First-principles data

Compound, Symmetry, Case, experiment, Functional, Ionization potential [eV]
Mg4CdTe5, I-4, (210) surface, -, r2SCAN+rVV10, 5.98
RbCs2Te3 (001), C2/m, -, -, DFT-r2SCAN, 3.88
Ta4Li2O11 (11-20), R-3c, -, -, r2SCAN+rVV10, 6.98
PbMn2Cl6, P-31m, (10-11) surface, -, r2SCAN+U+rVV10, 6.93
ZnS (zinc sulphide), R3m, (11-20)-oriented surface, ZnS (phase not stated): ionisation energy = 7.5 eV (photothreshold), DFT-r2SCAN, 6.39
SiSb (20-1), C2/m, -, -, r2SCAN+D4, 4.98
ZnY2BaO5 (011), Pnma, -, -, r2SCAN+rVV10, 4.63
wurtz-stannite MgCu2SiS4 (010), -, -, -, DFT-r2SCAN, 5.29
Sn2CdCaAs4 (100), I-4, -, -, r2SCAN+rVV10, 4.87
RbZnPO4 (rubidium zinc phosphate), P21, (100)-oriented surface, -, DFT-r2SCAN, 5.48
inverse spinel magnesium orthostannate (110), Imma, -, -, DFT-r2SCAN, 6.02
Zn2OS, I-42d, (102) surface, -, DFT-r2SCAN, 6.20
InAs (indium arsenide), P42/mnm, (100)-oriented surface, InAs (F-43m): ionisation energy = 5.3 eV (photoemission threshold), r2SCAN+rVV10, 5.24
BiCa2F (001), P4/nmm, -, -, r2SCAN+rVV10, 3.29
Al2GeTe, I-42d, (110) surface, -, DFT-r2SCAN, 5.04
InZnAgSe3 (010), Cm, -, -, r2SCAN+rVV10, 5.74
ordered ZnTe0.5Se0.5 (11-20), R3m, -, -, r2SCAN+rVV10, 5.53
SnSe5 (100), C2/m, -, -, DFT-r2SCAN, 6.07
TiLa2O5 (210), Pnma, -, -, r2SCAN+U+rVV10, 6.10
yttrium hafnate pyrochlore (110), -, -, -, DFT-r2SCAN, 5.83
HgAg2GeS4 (010), Pc, -, -, DFT-r2SCAN, 5.94
double perovskite TaLa2NaO6 (011), -, -, -, DFT-r2SCAN, 4.43
SnZrO4 (100), Cmmm, -, -, DFT-r2SCAN, 7.68
In2MgGeN4 (102), I-42m, -, -, DFT-r2SCAN, 5.05